Computed values

tetragonal Ba₂WCuO₆ [I4/mmm, tetragonal], biaxially strained by +1% in the (001) plane by DFT-HSE06 => calculated band gap 2.95 eV
Be3Zn3S4Te2 [P3m1] by DFT-PBEsol => calculated band gap 1.36 eV
orthorhombic La₃Pd₄Cd₄ [Immm, orthorhombic] by optB88-vdW => calculated band gap 0.00 eV
rhombohedral Y₂PtPd₃ [R3̄m, rhombohedral] by rSCAN => calculated band gap 0.00 eV
monoclinic Mn₃Co₂IrSi₆ [C2/m, monoclinic] by DFT-HSE06 => calculated band gap 0.00 eV
tetragonal NiTaF₆ [I4/mmm, tetragonal] by HSEsol (remark: doubtful) => calculated band gap 0.97 eV
trigonal ScGe₂BiTe₅ [P3m1, trigonal], biaxially strained by -1% in the (0001) plane by GW (G0W0 from PBEsol) => calculated band gap 0.92 eV
tetragonal K₂GeI₆ [I4/m, tetragonal] by MS-B86bl => calculated band gap 0.56 eV
triclinic C₆H₆N₄O₂ [P1̄, triclinic], biaxially strained by +3% in the (001) plane by HISS => calculated band gap 4.72 eV
wurtzite ZnSe [P6₃mc, hexagonal], uniaxially strained by -3% along [112̄0] by r²SCANh => calculated band gap 2.34 eV; vs experiment: unstrained ZnSe (wurtzite, P63mc): band gap 2.8 eV (0 K, direct)
cubic V₆CoPd [Pm3̄, cubic] by DFT-PBEsol => calculated band gap 0.00 eV
monoclinic Pb₂S₃ [C2/c, monoclinic] by DFT-HSE06 => calculated band gap 1.22 eV
rhombohedral AlInSe₃ [R3m, rhombohedral] by HSE06+D3 (remark: doubtful: two programs disagree under rev-vdW-DF2) => calculated band gap 2.14 eV
InAl3P4 [Amm2], +2% biaxial strain in the (100) plane, other dimensions held by DFT (LDA) => calculated band gap 1.23 eV
K2CaBr4 [I4/mmm], on the lattice of Rb2CaBr4 by DFT-HSE06 => calculated band gap 5.03 eV
monoclinic AuCl₃ [P2₁/c, monoclinic], pressure: 4 GPa by TASK => calculated band gap 1.48 eV
hexagonal CaMgGe [P6̄2m, hexagonal], uniaxially strained by +1.6% along [0001] by DFT-r2SCAN (remark: doubtful: the gap is so narrow that the bands may be crossed or inverted) => calculated band gap 0.05 eV
tetragonal LaCo₂B₂ [I4/mmm, tetragonal], lattice fixed to that of LaTi₂B₂ by DFT-PBEsol => calculated band gap 0.00 eV
Ta4ReTe10 [Cm], -2% biaxial strain in the (001) plane by DFT-HSE06 => calculated band gap 0.00 eV
tetragonal CuSiP₂ [I4̄2d, tetragonal], under uniaxial strain of -3.6% in the [100] direction, other dimensions fixed by DFT (LDA) => calculated band gap 0.00 eV
orthorhombic AgPS [Pnma, orthorhombic] by TPSS => calculated band gap 0.21 eV
hexagonal Y₃PdNiCuSi₃ [P6̄, hexagonal], biaxially strained by +2.4% in the (0001) plane, cell otherwise fixed by DFT-r2SCAN => calculated band gap 0.00 eV
hexagonal Mo₂Al₂C [P6₃/mmc, hexagonal] by DFT-PBEsol => calculated band gap 0.00 eV
monoclinic ThSnS₃ [P2₁/m, monoclinic] by DFT-r2SCAN => calculated band gap 1.28 eV